| crystal | symmetry | system | method | remark | result |
|---|---|---|---|---|---|
| silicon (100) surface in the 2×1 reconstruction with one hydrogen atom at each end of every dimer | - | etch step H2O2(g) → H2O (near the surface, with no covalent bond to it) + O (on the site's neighbour Si and a further Si), with the surface's Si-Si parted (the first reaction of H2O2 near the Si-Si back bond of (*Si)2(*SiH)SiH; biaxially strained by +2%), A_cell = 1.23 nm² | r2SCAN+rVV10 | this method missed its lab check on barriers; another bond may react more easily | reaction barrier measured from the adsorbed initial state 0.67 eV; barrier height relative to the separated reactants 0.36 eV; energy barrier for the reverse reaction 5.50 eV; overall activation barrier ΔE‡ (largest uphill difference between any state and a subsequent one) 0.67 eV |
| the aqueous oxidation of the Ga-P bond of Ga(OH)2(H2O)-PH2 (a cluster model of GaP) by Br2 | - | 3 further explicit waters, etchant at 1 mol/L, multistep oxidation | ωB97M-V/C-PCM//B3LYP-D4 | this method missed its lab check; rough, as its top isn't a saddle; the metal has fewer neighbors than in many solids, so may react far more easily than its film; the metal may hold too few waters; ωB97M-V's barriers on metals are below measured ones | largest free energy barrier at 25 °C measured from the reactants or any preceding minimum 8.1 kJ/mol; log10 of the reaction rate per bond in 1/s from the Eyring equation at 25 °C with 1 M etchant 11.4 |
| reaction Al(iPr-amd)(C2H5)* → Al(iPr-amd)* + C2H5* on Al-terminated NiAl(100) | - | iPr-amd: N,N'-diisopropylacetamidinate | optB88-vdW//rev-vdW-DF2 | this method puts whole depositions too far uphill | Δ_rE for separately adsorbed species -0.01 eV |
| wurtzite AlN | P63mc | Au on Al's site, charge +1, spin 3/2, about C3v symmetry, nucleus: N with 4 Al at 1.87 to 1.90 Å, 4.8 Å from the atom with the most spin, mean of 6 alike | r2SCAN on HSE06 geometries | - | C_Q(¹⁴N) -0.05 MHz; integrated spin magnetization in the atom's Voronoi volume 0.030 electrons |
| Zn4SeS3 | P-43m, cubic | substitutional C impurity at the Se site, chemically ordered alloy | HSE06 | a further charge may be stable | lowest stable defect charge state -2 e |
| zinc-blende GaP | F-43m | Au on Ga's site, charge -1, spin 1/2, about Cs symmetry, nucleus: P with 3 Ga at 2.33 to 2.35 Å and 1 Au at 2.42 Å, with the most spin | HSE06 | the isotropic part lacks core polarization | eigenvalue of A(³¹P) closest to zero 175 MHz; intermediate-magnitude principal value of the ³¹P hyperfine tensor 176 MHz; largest-magnitude principal value of the ³¹P hyperfine tensor 485 MHz |
| reaction Ni(iPr-dad)2* → Ni(iPr-dad)* + iPr-dad* on Ni/Si-terminated NiSi(111) precovered with 2.6 H per nm² | - | 1.54 nm² cell, iPr-dad: 1,4-diisopropyl-1,4-diazabutadiene | RPBE//rev-vdW-DF2 | the layer rearranges into a higher form than its reference, and a lower one may exist; any barrier to entering the layer is left out; DFT didn't follow the whole path; the saddle is mainly another motion than the bond's breaking | E_TS − E(gas-phase reactant) 2.30 eV |
| *HCHO → *HCO + *H on CH2CHCH2*-precovered Rh(111), 3.0 CH2CHCH2* nm⁻² | - | slab cell with a surface area of 1.01 nm² | harmonic transition-state theory on r2SCAN+rVV10//rev-vdW-DF2 | the same calculation in rev-vdW-DF2 missed its lab check on clean surfaces' barriers; the slab's lower magnetic state isn't used | log10 k_f(200 °C) in s⁻¹ 13.0; log10 k_f(300 °C) in s⁻¹ 13.1; log10 k_f(400 °C) in s⁻¹ 13.1; log10 of the site-normalized backward rate constant in s⁻¹ at unit coverages, 300 °C 6.3 |